La2CuInS5 (Cmc21) by DFT-r2SCAN => magnitude of the In quadrupole coupling constant 56.1 MHz, highest NQR transition frequency for In 8.84 MHz